crystal & symmetry & case & theory & remark & result \\
\hline
ZrSi2 & Cmcm & Nb migration by the interstitial mechanism, axes c < a < b & DFT (r2SCAN) & not checked against measurements & migration energy along [100] 1.93 eV; in-plane migration barrier, (010) plane 2.06 eV; upper-bound activation energy for migration in three dimensions 4.50 eV; solution energy at the highest saddle point, relative to bulk Nb 4.36 eV \\
monoclinic HfO2 & P21/c & C on O's site next to W on Hf's site, charge 0, on the O site with 3 Hf at 2.04 to 2.14 Å, atom: Hf with 6 O at 2.04 to 2.24 Å and 1 C at 2.20 Å, 2.2 Å from the defect & PBEsol ΔSCF on r2SCAN geometries & such values missed their lab check, which had only other elements; the frozen core may make Hf's shifts 10 to 20% too large & Hf 4f core-level shift relative to the perfect crystal -0.41 eV \\
aqueous [Ta(C5H9NO2)(OH)5] complex & - & octahedral, singlet, ligand bound by 1 carboxyl O, protonated at amine N; ligand, in any protonation state: L-prolinate & B3LYP-D4/C-PCM with no outer waters & - & internuclear distance between the most positively charged H and the O bonded to it 0.969 angstrom; vibrational ZPE 556.1 kJ/mol; CN(Ta) 6 \\
α-cristobalite SiO2(101) with 4.9 NH2 per nm² & - & reaction N-H* + GaMe3 → N-GaMe2* + CH4 (first ligand exchange), 1.63 nm² cell & HSE06-D3(BJ)//r2SCAN+rVV10 with a ωB97M-V cluster correction & r2SCAN+rVV10 missed its lab check on barriers; the surface is metastable, as it has a lower form & transition-state energy above the adsorbed reactants 1.59 eV; transition-state energy relative to the separated reactants 0.44 eV; reverse energy barrier from the product state before desorption 1.79 eV \\
indium gallium oxide (amorphous, 1 In per 1 Ga) & - & O atom (bonded to 3 Ga; 3.40 Å from the defect) at an O vacancy holding two H (charge +2; as one H on metal and a hydroxyl; the missing O was bonded to 3 Ga; nearest metals Ga at 1.9 Å, Ga at 2.0 Å, Ga at 2.4 Å, In at 3.3 Å and Ga at 3.3 Å) & DFT (r2SCAN) & not checked against measurements; a learned potential made the glass; without the cell's charged background, about 0.2 eV higher per unit of positive charge; with the core hole its sign may differ & initial-state O 1s core-level binding energy shift relative to the O average in the defect-free film 0.27 eV; initial-state O 1s core-level binding energy shift relative to the same atom in the defect-free structure 0.07 eV \\
Zn adatom on Fe(100) & - & - & transition-state theory on RPBE & the same calculation in r2SCAN+rVV10 missed its lab check on barriers & per-path rate constant for hopping in the lowest-barrier direction at 25 °C 2.8e+08 s⁻¹; per-path rate constant for hopping in the lowest-barrier direction at 100 °C 2.2e+09 s⁻¹; per-path rate constant for hopping in the lowest-barrier direction at 250 °C 2.3e+10 s⁻¹; per-path rate constant for hopping in the lowest-barrier direction at 400 °C 8.5e+10 s⁻¹ \\
Al3Ni2 & P-3m1 & I bound to the Al vacancy, lowest-energy Al site, I coordinated by 5 Ni and 6 Al, vacancy formation energy included, I from HI releasing H2, Al referenced to the pure element & r2SCAN+rVV10 on rescaled r2SCAN geometries & not checked against measurements & energy of solution ΔE_sol (ZPE not included) 3.24 eV; ΔE_sol (with r2SCAN ZPE correction) 3.26 eV \\
aqueous half-reaction [Fe(C3H4N2)(H2O)5]³⁺ + e⁻ → [Fe(C3H4N2)(H2O)5]²⁺ & - & ligand, in any protonation state: pyrazole & r2SCAN-D4/SMD//B3LYP-D4 with 12 explicit outer waters & the method's mean absolute error on like measurements is 0.30 V & standard reduction potential vs. SHE 0.43 V \\